Computed values

## Pt4CuSn intermetallic [C2/m], (100) surface, film thickness 6.6 Å
BEEF-vdW results
work function φ: 5.26 eV

## Ba2Pt2Al intermetallic [R-3m], (11-20) surface, film thickness 8.7 Å
r2SCAN+SOC results
work function φ: 2.37 eV

## CrRu3 intermetallic [Pmmn], (100) surface, film thickness 8.4 Å
r2SCAN results
work function φ: 4.73 eV

## Ru2CuAl3 intermetallic [P4/nmm], (100) surface, film thickness 6.3 Å
v2-sregTM results
work function φ: 4.88 eV

## Mg2HfZn3 intermetallic [P4/mmm], (101) surface, film thickness 12.0 Å
r2SCAN results
work function φ: 4.03 eV

## BaIrPtGa2 [P4/nmm], (100) surface, 4.4 Å film
HSE06 results
remark: doubtful
work function φ: 3.12 eV

## MnFe3PtNi3 intermetallic [P4mm], (110) surface, film thickness 9.2 Å
r2SCAN results
work function φ: 4.59 eV

## TaPd6Cu5 intermetallic, (010)-oriented slab, thickness ≈ 12 Å, indexed as {110} in the underlying tetragonal cell, Ag substituted for the outermost Cu
r2SCAN results
work function φ: 4.48 eV

## Ir2CoNi intermetallic [I-4m2], (100) surface, film thickness 5.4 Å
HSEsol results
remark: doubtful
work function φ: 5.10 eV

## MgYSn2 intermetallic [I4/mmm], (100) surface, film thickness 9.0 Å
PBEsol results
work function φ: 3.45 eV

## CaPtH4 (calcium platinum hydride), (001)-oriented slab, about 10 Å thick, orientation given in the ordered crystal's axes, with chlorine in place of the outermost hydrogen
LDA results
remark: doubtful
work function φ: 4.34 eV

## HfPd3Al2 intermetallic [P-3m1], (10-10) surface, film thickness 11.5 Å
N12 results
work function φ: 3.46 eV

## BiMnO3 [Pnma], (001) surface, 10.8 Å film
BEEF-vdW results
work function φ: 4.61 eV

## LuAgSn intermetallic, (10-10)-oriented slab, with a thickness of about 8 Å
BEEF-vdW results
work function φ: 4.70 eV

## Mg2Rh3In intermetallic [P4/mmm], (110) surface, film thickness 4.4 Å
rev-vdW-DF2 results
work function φ: 4.27 eV

## Ca2Pd2In3 intermetallic [C2/m], (110) surface, film thickness 8.0 Å
HSE06 results
work function φ: 3.16 eV

## Au7Ag5 intermetallic [C2/m], (010) surface, film thickness 13.0 Å
LDA results
work function φ: 4.86 eV

## CaLa4Au5 intermetallic [P4/mmm], (101) surface, film thickness 10.8 Å
optB88-vdW results
work function φ: 2.77 eV

## hcp Sn (11-20) surface, film thickness 6.7 Å
HSE06 results
work function φ: 4.10 eV
observed: Sn (I41/amd): work function = 4.28 eV (photoelectric)

## Hf3Ni2Zn9 [Immm], (001) surface, 10.9 Å film
vdW-DF results
work function φ: 3.15 eV

## Cu2Se3Si (010) surface [Cc], film thickness 5.8 Å
r2SCAN+D4 results
remark: doubtful
work function φ: 5.39 eV

## Sr2LaAg6 intermetallic, (10-10)-oriented slab, thickness ≈ 14 Å, indexed as {11-20} in the underlying hexagonal cell, Au substituted for the outermost Ag
HSE06 results
work function φ: 3.26 eV

## Ca3PtGa3Sn2 intermetallic [P-62m], (10-10) surface, film thickness 18.7 Å
HSE06 results
work function φ: 3.40 eV

## HfZr2N (hafnium zirconium nitride) [Cmc2_1], (100) surface, film thickness 4.8 Å
r2SCAN+SOC results
work function φ: 3.23 eV

## Hf3Pt2NiAl3 intermetallic [P-62m], (10-10) surface, film thickness 18.3 Å
r2SCAN results
work function φ: 4.08 eV

## IrLaOSb (101) surface [P4/nmm], film thickness 7.6 Å
TM results
work function φ: 3.64 eV

## La2Pt6Zn, (0001) film, about 12 Å thick (on the ordered crystal's own axes)
HSE06 results
work function φ: 4.77 eV

## CCr3N (110) surface [Cmcm], film thickness 10.5 Å
PBEsol results
work function φ: 4.23 eV

## Ta2WTiC4, (100) film, about 9 Å thick, with Hf for the outermost Ti
MS-B86bl results
work function φ: 3.24 eV

## AsSnTe3, substitutional Pb on the As site (Pb_As) in a sheet, 1 out of 7
r2SCAN results
remark: doubtful: the cells may differ in a second way, such as a distortion that only some of them made, so their differences needn't come from the stated change
work function φ: 5.01 eV

## Ru4FeIr4 intermetallic [I4/mmm], (101) surface, film thickness 10.2 Å
r2SCAN results
remark: doubtful
work function φ: 4.92 eV

## Al4As2PSb (100) surface [I-42m], film thickness 8.6 Å
PBEsol results
work function φ: 4.88 eV